## Be2Hf (11-20) [P6/mmm, no. 191], film 11.3 angstroms in thickness
r2SCAN+SOC results
electron work function: 4.33 eV

## NiZn3Zr4 (110) [P4/mmm, no. 123], film 4.6 angstroms in thickness
HISS results
electron work function: 3.85 eV

## La4Pt4Sr, slab model of the (100) surface, thickness ≈ 10 Å, indices referred to the ordered cell
v2-sregTM results
electron work function: 3.07 eV

## LaIrAl3, (100) film, about 9 Å thick, with Ge for the outermost Al
HSE06 hybrid DFT results
electron work function: 4.03 eV

## hcp Hf [P63/mmc], (0001) surface, 10.0 Å film
GGA-PBEsol results
electron work function: 4.45 eV
measured: Hf (P63/mmc): work function = 3.6 eV (Richardson value, thermionic emission)

## BaPd4B [Pnma], (001) surface, 6.0 Å film
r2SCAN+SOC results
electron work function: 2.82 eV

## CaScSe2 [R-3m], (11-20) surface, 3.9 Å film
r2SCAN meta-GGA results
electron work function: 2.57 eV

## AlCu4 (010) [P21/m, no. 11], film 8.3 angstroms in thickness
HSE06 hybrid DFT results
electron work function: 4.81 eV

## HfMo8Nb2 (001) [C2/m, no. 12], film 13.7 angstroms in thickness
HSE06 hybrid DFT results
electron work function: 3.65 eV

## NpTe [Pm-3m], (110) surface, 10.4 Å film
GGA-PBEsol results
electron work function: 3.34 eV

## Co2InNb2 (100) [P4/mbm, no. 127], film 7.0 angstroms in thickness
r2SCAN meta-GGA results
electron work function: 4.05 eV

## Nb8Pd, slab model of the (001) surface, roughly 14 Å in thickness, a {110} face of the cubic parent, outermost niobium substituted with tantalum
GGA-PBEsol results
electron work function: 4.85 eV

## In5Sn6 (110) [C2/m, no. 12], film 5.4 angstroms in thickness
HSE06 hybrid DFT results
electron work function: 4.22 eV

## Pd2Te2SeS [P21], (100) surface, 18.3 Å film
DFT-LDA results
electron work function: 4.97 eV

## CuTeY2, slab model of the (010) surface, ~11 Å thick, indexed on the ordered crystal's axes, outermost Te replaced by Se
GAM results
electron work function: 3.66 eV

## LaScGa2 [Fm-3m], (110) surface, 5.0 Å film
HISS results
electron work function: 2.94 eV

## GeLaTa (100) [P4/nmm, no. 129], film 4.0 angstroms in thickness
r2SCAN meta-GGA results
electron work function: 3.08 eV

## Co9Ta2W, slab model of the (0001) surface, roughly 12 Å in thickness, a {111} face of the cubic parent, outermost cobalt substituted with iridium
r2SCAN meta-GGA results
electron work function: 5.19 eV

## fcc Ir (311) [Fm-3m, no. 225], film 10.4 angstroms in thickness
v2-sregTM results
electron work function: 5.32 eV
measured: Ir (fcc, Fm-3m): work function = 5.27 eV

## Zr4TiZn5 [P4/mmm], (110) surface, 4.6 Å film
DFT-LDA results
electron work function: 4.29 eV

## HfRhPtIn [I-4m2], (100) surface, 8.4 Å film
r2SCAN+SOC results
electron work function: 4.33 eV

## In2MgRh3 (10-10) [P-3m1, no. 164], film 7.7 angstroms in thickness
MVS results
remark: doubtful
electron work function: 4.28 eV

## TiNiAl2 [P4/mmm], (110) surface, 6.0 Å film
MS1 results
electron work function: 4.35 eV

## Rb, slab model of the (001) surface, ≈11-Å-thick layer
GGA-PBEsol results
electron work function: 2.16 eV

## AgF4Pd, slab model of the (100) surface, t_film ≈ 11 Å, surface ∥ parent {110}_tet
HSE06 hybrid DFT results
remark: doubtful
electron work function: 6.92 eV

## Mo2V7 (100) [C2/m, no. 12], film 4.5 angstroms in thickness
HISS results
electron work function: 3.59 eV

## As2AuIn (010) [C2/m, no. 12], film 7.4 angstroms in thickness
r2SCAN+SOC results
electron work function: 4.63 eV

## IrNbTaTi (110) [F-43m, no. 216], film 11.2 angstroms in thickness
r2SCAN+SOC results
electron work function: 4.46 eV

## AuNiPdTi (100) [I-4m2, no. 119], film 11.5 angstroms in thickness
r2SCAN meta-GGA results
electron work function: 4.49 eV

## KRhTe2 (11-20) [R3m, no. 160], film 10.2 angstroms in thickness
GGA-PBEsol results
electron work function: 3.58 eV

## CTa2 (10-10) [P-31m, no. 162], film 12.4 angstroms in thickness
r2SCAN meta-GGA results
electron work function: 3.48 eV

## AgAl7 (11-20) [R-3m, no. 166], film 7.2 angstroms in thickness
r2SCAN+D3(BJ)-ATM results
electron work function: 4.05 eV